Computed values

cubic AuCa4Mg (F-43m) by r2SCAN+SOC → density of states within about 0.4 eV of the Fermi level 0.841 states/eV per atom
Ag3CuIn (Pnma) by r2SCAN+D3(BJ)-ATM → density of states within about 0.4 eV of the Fermi level 0.259 states/eV per atom
monoclinic As3In7Sb4 (C2/m), point defect Sn_In (next to 1 As and 5 Sb), sublattice concentration 1/21 by DFT-PBEsol → density of states within about 0.4 eV of the Fermi level 0.497 states/eV per atom
CaMgIn (I4/mmm) by r2SCAN+SOC → density of states within about 0.4 eV of the Fermi level 0.570 states/eV per atom
Ag5In3 (P3m1), neutral Ag vacancy (site 1 of 5), 32-atom cell by N12 → density of states within about 0.4 eV of the Fermi level 0.333 states/eV per atom
Fe3Ge (Pm-3m), Ag substituting for Fe, 1 in 24 by DFT-PBEsol → density of states within about 0.4 eV of the Fermi level 0.934 states/eV per atom, spin polarisation near the Fermi level -53.43 %, net spin moment of the cell 47.29 μB, largest spin moment on one atom 2.179 μB
monoclinic ordered BaCaZn0.75Cd0.25 (Cm) by DFT-r2SCAN → density of states within about 0.4 eV of the Fermi level 0.931 states/eV per atom, energy of mixing from BaCaZn and BaCaCd in the Cmcm structure 4.321 meV/atom
Pt3Sn2 (Cmcm), neutral Pt vacancy (9-fold site), 30-atom cell by optB88-vdW → density of states within about 0.4 eV of the Fermi level 0.382 states/eV per atom
trigonal C4MoSi2Ti5 (P3m1), neutral point defect V_Si (next to 6 Ti), 48-atom supercell by DFT-r2SCAN → density of states within about 0.4 eV of the Fermi level 0.365 states/eV per atom
cubic HfMoRhZr (F-43m), point defect Fe_Rh, sublattice concentration 1/8 by DFT-PBEsol → density of states within about 0.4 eV of the Fermi level 0.868 states/eV per atom, spin polarisation near the Fermi level -6.83 %, net spin moment of the cell 1.253 μB, largest spin moment on one atom 0.761 μB
Se6Ti2Zr, neutral point defect V_Ti in a sheet, 27-atom supercell by DFT-PBEsol → density of states within about 0.4 eV of the Fermi level 0.209 states/eV per atom
Au4In4Sn3Sb (P1) by r2SCAN+SOC → density of states within about 0.4 eV of the Fermi level 0.364 states/eV per atom
monoclinic Al6Co5Ir (C2/m), point defect Ni_Co (site 1 of 3), sublattice concentration 1/15 by DFT-PBEsol → density of states within about 0.4 eV of the Fermi level 0.476 states/eV per atom, spin polarisation near the Fermi level 3.83 %, largest spin moment on one atom 0.122 μB
hexagonal Bi3OSe3 (P63/m), point defect F_O, sublattice concentration 1/4 by DFT-r2SCAN (remark: doubtful) → density of states within about 0.4 eV of the Fermi level 0.378 states/eV per atom
rhombohedral Al3Ga2N4P (R3m) by mBEEF → density of states within about 0.4 eV of the Fermi level 0.051 states/eV per atom
C15 Co2Yb by DFT (LDA) → density of states within about 0.4 eV of the Fermi level 2.753 states/eV per atom, spin polarisation near the Fermi level -50.67 %, largest spin moment on one atom 1.150 μB
tetragonal CuF5Fr2 (P4/mmm), neutral point defect V_F (5-fold site), 32-atom supercell by DFT-r2SCAN → density of states within about 0.4 eV of the Fermi level 0.078 states/eV per atom, largest spin moment on one atom 1.174 μB
tetragonal Al5Ni2TaTi2 (P4/mbm) by DFT-HSE06 → density of states within about 0.4 eV of the Fermi level 0.458 states/eV per atom
tetragonal Ag2BBaSe4 (I-42m), neutral point defect V_Ag, 32-atom supercell by DFT-PBEsol → density of states within about 0.4 eV of the Fermi level 0.360 states/eV per atom
monoclinic Cu11In9 (P2/m), point defect Zn_In (site 1 of 5), sublattice concentration 1/18 by BLYP → density of states within about 0.4 eV of the Fermi level 0.259 states/eV per atom
SrAg4In8 (C2/m), neutral In-on-Ag antisite, 26-atom cell by DFT-HSE06 → density of states within about 0.4 eV of the Fermi level 0.298 states/eV per atom
TaRuCo2 (I4/mmm), neutral Ru vacancy, 32-atom cell by DFT-PBEsol → density of states within about 0.4 eV of the Fermi level 1.162 states/eV per atom
Ca5Mg (P-62m), neutral Mg vacancy, 36-atom cell by DFT-PBEsol → density of states within about 0.4 eV of the Fermi level 1.182 states/eV per atom
monoclinic Cu3In4Ni5 (P2/m), neutral point defect V_Cu (next to 4 In and 8 Ni), 24-atom supercell by r2SCAN+SOC → density of states within about 0.4 eV of the Fermi level 0.517 states/eV per atom